With r2SCAN+rVV10, we obtain for the (110) facet of tetragonal Ga$_{4}$GeSb$_{2}$Se (space group I$\bar{4}$2m) a surface energy per unit area of 0.69 J/m2. With r²SCAN, we obtain for the (001) facet of orthorhombic Ag$_{3}$Sb (space group Pmmn) a surface energy per unit area of 0.46 J/m2. Calculations on the (103) surface of Ce2Ni3ZnSi4 (space group P-4m2) with r²SCAN yield a surface energy per unit area of 1.35 J/m2. With r2SCAN+rVV10, we obtain for the (201̄) surface plane of Ag₂HgSnTe₂Se₂ (space group C2) (remark: perhaps lowered by a distortion) a surface energy per unit area of 0.37 J/m2. Calculations on the (001) surface of RbLa2Ti2NbO10 (space group P4mm) with r²SCAN yield a surface energy per unit area of 0.35 J/m2. Calculations on the (311) facet of zinc-blende gallium antimonide with r2SCAN+rVV10 yield a surface energy per unit area of 0.76 J/m2. Calculations on the (10$\bar{1}$1) facet of hexagonal TaZn$_{2}$ (space group P6$_{3}$/mmc) with r²SCAN yield a surface energy per unit area of 2.28 J/m2. With r²SCAN, we obtain for the (211) facet of cubic manganese (space group Im$\bar{3}$m) a surface energy per unit area of 1.74 J/m2. Calculations on the (110) facet of tetragonal W$_{2}$AlSi$_{3}$ (space group P4mm) with r²SCAN yield a surface energy per unit area of 2.35 J/m2. With r²SCAN, we obtain for the (001) facet of orthorhombic Zr$_{6}$MnZn$_{5}$ (space group Immm) (spin-paired calculation) a surface energy per unit area of 1.75 J/m2. With r²SCAN, we obtain for the (21$\bar{3}$0) facet of hexagonal Er$_{6}$MnTe$_{2}$ (space group P$\bar{6}$2m) a surface energy per unit area of 0.85 J/m2. With r²SCAN, we obtain for the (101) facet of chalcopyrite AuInSe$_{2}$ a surface energy per unit area of 0.12 J/m2. Calculations on the (100) facet of orthorhombic NbOsB (space group Pbam) with r²SCAN yield a surface energy per unit area of 3.27 J/m2. Calculations on the (10$\bar{1}$0) facet of hexagonal LaTeF (space group P6$_{3}$/mmc) with r²SCAN yield a surface energy per unit area of 0.48 J/m2. Calculations on the (100) facet of orthorhombic ZnAlSbTe (space group Pmm2) with r2SCAN+rVV10 yield a surface energy per unit area of 0.55 J/m2. With r²SCAN, we obtain for the (101) facet of orthorhombic MnCoB (space group Fmmm) a surface energy per unit area of 2.46 J/m2.